Calculated properties

Q: What does PBEsol on rescaled r²SCAN geometries give for the Al_Ru–P_Ru defect pair in ruthenium [P6_3/mmc] (4.61 Å pair in a 96-site cell, parent sites 4.69 Å apart, 2 host atoms common to both first shells) (remark: the same calculation in r2SCAN missed its lab check on indium's pairs in Cu and Ag; the interaction reaches far, so further shells and periodic images may matter)?
A: The binding energy (positive for attraction) is 0.051 eV.

Task: estimate the HISS result for a Ge DB (Ge_2Si back-bonded) near SiO2/relaxed Si0.25Ge0.75(001) (0.5 Å into the Si0.25Ge0.75 from interface 2, total charge 0, reaction: Ge-H + H2O → Ge-OH + H2) (remark: one path at one site in one model; the products have a lower arrangement; not checked against measurements).
Answer: E_final − [E(isolated neutral passivated site) + E(H2O, gas)] 0.99 eV

Task: estimate the HSE06 result for a pair made of interstitial H and Sn substituting for Ga (H_i–Sn_Ga) in alpha-gallium nitride (charge +1, spin 1/2, about Cs symmetry, nucleus: Ga with 4 N at 1.93 to 1.97 Å, 3.2 Å from the atom with the most spin) (remark: this charge is never the stable one; the isotropic part lacks core polarization).
Answer: Fermi contact term for ⁶⁹Ga -13.4 MHz and Ga-69 dipolar hyperfine constant A_dip (A∥ = A_iso + 2A_dip) -0.68 MHz

Task: estimate the LAK on r²SCAN geometries result for a Ga atom (with a share of the trapped electrons; neighbours O at 1.88, 1.89, 2.12 and 2.14 Å; nearest metal In at 2.71 Å; 1.95 Å from the defect) at an O vacancy (charge 0; the missing O was bonded to 2 In and 2 Ga; nearest metals In at 1.9 Å, Ga at 1.9 Å, Ga at 2.4 Å, In at 2.4 Å and In at 3.6 Å) in amorphous In-Ga-Zn oxide (In:Ga:Zn = 2:3:1) (remark: such values missed their lab check; a learned potential made the glass).
Answer: C_Q (e²qQ/h) of ⁷¹Ga -19.8 MHz and EFG tensor asymmetry 0.71

Q: What does HSE06-D3(BJ)//r²SCAN+rVV10 give for the reaction Ge-H* + ZrCl4 → Ge-Cl* + ZrHCl3 (ligand's swap with surface hydrogen) on Ge(100)-(2×1):H, one H per surface dimer atom (1.28 nm² supercell) (remark: not checked against measurements)?
A: The forward reaction barrier from the adsorbed state is 1.21 eV, the transition-state energy relative to the separated reactants is 0.40 eV, the barrier for the back reaction of the adsorbed products is 0.15 eV and the ΔE‡_overall, largest rise from any state to a subsequent one, desorption step included is 2.08 eV.

Task: estimate the r2SCAN result for O on As's site in zinc-blende GaAs [F-43m] (charge +1, C3v symmetry).
Answer: mean bond length d_O–Ga from the defect O to its 3 nearest Ga atoms (64-atom host supercell, 1×1×1 k-mesh) 2.024 Å and total spin magnetic moment 0 μB

Task: estimate the ωB97M-V//r²SCAN+rVV10 result for the ligand transfer F* + HCl → Cl* + HF, which hands Cl to a top Sc atom (originally bonded to 6 F) on sixfold-coordinated site on ScF3(100) (1.62 nm² supercell) (remark: not checked against measurements).
Answer: adsorption energy E_ads prior to reaction, with negative values for exothermic adsorption -0.41 eV, reaction energy at infinite separation of both reactants and products 0.15 eV, reaction energy before product desorption, relative to the separated reactants -1.06 eV, product desorption energy 1.21 eV and reaction energy from the separated reactants to the separated products, in the surface's lowest form found -0.02 eV

Task: estimate the TASK result for interstitial In near a-SiO2 on a-InGaZnO4, model 2 (0.6 Å from interface 1 in a-SiO2, bonded to 6 O for q = +3 and to 6 O for q = +1) (remark: one site in one model; includes a wider rearrangement of the stack; not converged with the cell's size; the same calculation in HSE06 missed its lab check).
Answer: effective correlation energy U for defect charge q = +2 -1.14 eV

Q: What does r²SCAN+rVV10 give for the band of the antisymmetric Ge-H stretch of GeH3 bonded to Ge (2 modes per cell) at the reacting site after the step GeH4(g) → GeH3* + H* (at two bonded surface atoms (bare Ge and bare Ge)) on Si(110) surface with all other sites capped by H (1.3 nm² surface cell) (remark: the product may have lower forms)?
A: The harmonic wave number of the lowest-energy mode in the band is 2131 cm-1 and the position of the band's highest-lying mode in the harmonic approximation is 2162 cm-1.

Q: What does HSE06 give for Pt substituting for Zr (PtZr) in baddeleyite (zirconia) (total magnetic moment 2 μB for q = +2 and 1 μB for q = +1) (remark: the same atoms are lower as another defect; the host also self-traps holes; from an extrapolated curve; such barriers missed their lab check, and real ones can be far lower)?
A: The Marcus barrier for valence-band hole capture by the +1 charge state is 0.08 eV.

Q: What does ωB97X-D3(BJ) give for the reactant-side complex (gas-phase oxidative addition, Ni(CO)3 + N2H4 → Ni(NH2)2(CO)3) (singlet state)?
A: The N···N separation for the bond broken by the reaction is 1.43 Å, the Mayer BO for the N-N bond that undergoes cleavage is 1.08, the Ni–N bond length (shorter bond formed by the reaction) is 2.11 Å, the nickel–nitrogen Mayer bond order for the shorter bond formed during the reaction is 0.32, the r(Ni–N) for the longer of the bonds formed in the reaction is 2.98 Å and the Mayer bond order of the longer Ni-N bond formed in the reaction is 0.00.

Task: estimate the harmonic transition-state theory on rev-vdW-DF2 result for the reaction MoO2Br2* → MoOBr2* + O* on Mo(321) precovered with 10.8 O per nm² (1.11 nm² cell) (remark: this method missed its lab check on clean surfaces' barriers; the layer rearranges into a higher form than its reference, and a lower one may exist; the barrier may be too high, as the path starts above the reactants' lowest state; the saddle has no imaginary mode on a rigid slab; the surface itself rearranges; may be too fast, as any rise to the separated fragments isn't counted).
Answer: log₁₀ of the forward rate constant kf (s⁻¹) at 200 °C 0.5, log₁₀ of the forward rate constant kf (s⁻¹) at 300 °C 2.6 and log₁₀ of the forward rate constant kf (s⁻¹) at 400 °C 4.0

Task: estimate the r²SCAN ΔSCF on r²SCAN+rVV10 geometries result for an S atom (in SH; bonded to H, and to 2 La of the surface; accepting an H bond from O) of the adsorbed product of the step OH* + H2S → SH* + H2O on hydroxylated (0001) surface of hexagonal La2O3 with 10.0 OH groups per nm² (at a coverage of 0.83/nm²) (remark: not checked against measurements; one of several forms of this termination; the surface is metastable, as it has a lower form; the product may have lower forms; a little less sure, as it converged slowly).
Answer: XPS chemical shift of S 2p3/2 vs. S bonded to 2 H in H2S(g) -4.88 eV and screening term in ΔEB(S 2p3/2) relative to S bound to 2 H in H2S(g) -2.41 eV

Q: What does r2SCAN give for an O atom (bonded to 4 Zn; 2.85 Å from the defect) at an O vacancy holding one H (charge +1; as H on metal; the missing O was bonded to 5 Zn; nearest metals Zn at 2.1 Å, Zn at 2.1 Å, Zn at 2.4 Å, Zn at 2.4 Å and Zn at 2.8 Å) in amorphous Ga-Zn oxide (Ga:Zn = 1:5) (remark: not checked against measurements; a learned potential made the glass; without the cell's charged background, about 0.2 eV higher per unit of positive charge; with the core hole its sign may differ)?
A: The initial-state oxygen 1s core-electron binding energy minus its mean value in the film without defects is 0.53 eV and the initial-state contribution to the O 1s binding energy shift, referenced to the same atom with no defect present is 0.36 eV.

Q: What does rev-vdW-DF2 give for CH3CHCH2/Si-covered δ-Ni2Si(100) (b < a < c, Ni-terminated, 13.4 Si/nm²) (supercell area of 1.05 nm²) (remark: the surface itself rearranges)?
A: The net Bader charge of the adsorbate is -1.23 e, the Δφ on adsorption is -0.42 eV and the harmonic ν_max of the adsorbate is 2994 cm-1.

Task: estimate the PBEsol on HSE06 geometries result for Al on Si's site next to O on N's site in Si2N2O [Cmc21] (charge +1, spin 1/2, about C1 symmetry, nucleus: O with 2 Si at 1.61 to 1.64 Å, 2.72 Å from the atom with the most spin).
Answer: a_iso(¹⁷O) -1.85 MHz, A_dip(¹⁷O) (A∥ = A_iso + 2A_dip) -5.14 MHz, electric quadrupole interaction constant eQV_zz/h of O-17 -4.99 MHz and local spin population from Voronoi analysis 0.030 electrons